Simulation summary

| Formula | Space group | Method | Result |
|---|---|---|---|
| CuPd₅Y₆ | Cmmm | r²SCAN | Y 4d projected DOS at the Fermi level (states/eV per Y atom) 0.71; Pd 4d projected DOS at the Fermi level (states/eV per Pd atom) 0.18; Cu 3d projected DOS at the Fermi level (states/eV per Cu atom) 0.11 |
| Al₃Au₂La | P6/mmm | r²SCAN | La 5d projected DOS at the Fermi level (states/eV per La atom) 0.50; La 4f projected DOS at the Fermi level (states/eV per La atom) 0.10; Au 5d projected DOS at the Fermi level (states/eV per Au atom) 0.055; Al 3p projected DOS at the Fermi level (states/eV per Al atom) 0.20 |
| WFe5Al2 | I4/mmm | r²SCAN | W 5d projected DOS at the Fermi level (states/eV per W atom) 0.49; Fe 3d projected DOS at the Fermi level (states/eV per Fe atom) 0.73; Al 3p projected DOS at the Fermi level (states/eV per Al atom) 0.17 |
| Rh₅Sc₄Y | P4/mmm | r²SCAN | Y 4d projected DOS at the Fermi level (states/eV per Y atom) 0.30; Sc 3d projected DOS at the Fermi level (states/eV per Sc atom) 0.23; Rh 4d projected DOS at the Fermi level (states/eV per Rh atom) 0.27 |
| Mn₂LaSi | R3m | r²SCAN | La 5d projected DOS at the Fermi level (states/eV per La atom) 0.36; La 4f projected DOS at the Fermi level (states/eV per La atom) 0.082; Mn 3d projected DOS at the Fermi level (states/eV per Mn atom) 0.59; Si 3p projected DOS at the Fermi level (states/eV per Si atom) 0.079 |
| Al₃CuMg | Pnma | r²SCAN | Cu 3d projected DOS at the Fermi level (states/eV per Cu atom) 0.058; Al 3p projected DOS at the Fermi level (states/eV per Al atom) 0.25 |
| Ti₃CPN | P3̄m1 | r²SCAN | Ti 3d projected DOS at the Fermi level (states/eV per Ti atom) 0.37; C 2p projected DOS at the Fermi level (states/eV per C atom) 0.028; P 3p projected DOS at the Fermi level (states/eV per P atom) 0.061; N 2p projected DOS at the Fermi level (states/eV per N atom) 0.089 |
| SnZn₂Pd₄Ti | P4/mmm | r²SCAN | Ti 3d projected DOS at the Fermi level (states/eV per Ti atom) 1.86; Pd 4d projected DOS at the Fermi level (states/eV per Pd atom) 0.27; Zn 3d projected DOS at the Fermi level (states/eV per Zn atom) 0.008; Sn 5s projected DOS at the Fermi level (states/eV per Sn atom) 0.090; Sn 5p projected DOS at the Fermi level (states/eV per Sn atom) 0.33 |